DFT results

Calculations on a neutral W vacancy (site 2 of 2) in TiNb₂WC₂ [Pm, no. 6] (24-atom supercell) with DFT-HSE06 yield a mean density of states in a window of roughly ±0.4 eV centred on EF of 0.384 states/eV per atom.

Calculations on the Ti₂CoGa₃(101̄0) surface [P6₃/mmc, no. 194] (8.7 Å thick film) with r2SCAN+rVV10 yield an E_vac − EF of 4.07 eV.

With DFT-r2SCAN, we obtain for a neutral Ag-on-Al antisite (site 1 of 3) in YAg₇Al₅ [C2, no. 5] (26-atom supercell) a mean density of states in a window of roughly ±0.4 eV centred on EF of 0.300 states/eV per atom.

With r2SCAN+SOC, we obtain for Au on the Ir site in Y₂IrSi [C2, no. 5] (1 out of 7) a mean density of states in a window of roughly ±0.4 eV centred on EF of 0.696 states/eV per atom.